First-principles data

Formula & Space group & Case & Method & Result & experiment \\
\hline
Ni3P2 & I4/mmm & no spin & r²SCAN+rVV10 & E_form -0.47 eV atom⁻¹ & - \\
La2YRhO6 & P2_1 & - & r²SCAN & net spin moment 0.00 Bohr magnetons per atom & - \\
Fe2B3 & Cmcm & u: 7.4, double counting: fixed, bands: pbesol, kelvin: 600 & PBEsol+DMFT at 600 K with U = 7.4 eV and a fixed double counting & magnetic-ion share of the DMFT DOS at the gap edge where that share is smaller (0 if gapless or if a wide band sets the gap) 0.00 % & - \\
B4O5S & C2 & - & r²SCAN+rVV10 & net spin moment 0.00 Bohr magnetons per atom & - \\
Mn5Fe5Si6(100) surface & Amm2 & - & r²SCAN & specific surface energy 1.86 J/m^2 & - \\
LiBa2Ge3 & P6/mmm & - & r²SCAN & compression modulus 40 GPa & - \\
NbIn5 & Cmcm & no spin & r²SCAN & atomic volume 24.8 A^3/atom & - \\
ScFeRh2Al2 & P4/mmm & - & r²SCAN & net spin moment 0.00 Bohr magnetons per atom & - \\
CoAl2Se4 & P-42_1m & - & r²SCAN+rVV10 & atomic volume 23.3 A^3/atom & - \\
RuPd3P5 & Pc & - & r²SCAN+rVV10 & atomic volume 15.6 A^3/atom & - \\
Fe3N3H2 & Cm & double counting: fixed, bands: pbesol, kelvin: 600 & PBEsol+DMFT at 600 K with a fixed double counting & magnetic-ion share of the DMFT DOS at the gap edge where that share is smaller (0 if gapless or if a wide band sets the gap) 0.00 %; average long-lived magnetic moment of the Fe atoms from DMFT 2.67 μ_B & - \\
Cr8GaGe3C4 & P6_3/mmc & - & PBEsol+DMFT at 600 K with a fixed double counting, paramagnetic & DMFT-calculated electronic gap of the paramagnet 0.0 eV; mass enhancement m*/m from DFT+DMFT 1.70; electronic specific heat coefficient γ per formula unit from dynamical mean-field theory 63.4 mJ/(mol K²); max. local √⟨m_z²⟩ (DMFT) 2.09 μ_B; largest dynamically screened local magnetic moment along a single axis in the paramagnetic phase (DMFT) 0.70 μ_B & - \\
BeZnP2(021) surface & Cmcm & - & r²SCAN & electron work function 4.98 eV & - \\
Ta2Mn3Al(01-15) surface & R-3m & - & r²SCAN & electron work function 4.30 eV & - \\
B2O3 & R-3c & - & r²SCAN & E_form -2.51 eV atom⁻¹ & B2O3 (phase not stated): formation enthalpy -1263.6 kJ/mol (298 K) \\
Lu2MoO6 & C2/c & - & r²SCAN & net spin moment 0.00 Bohr magnetons per atom & - \\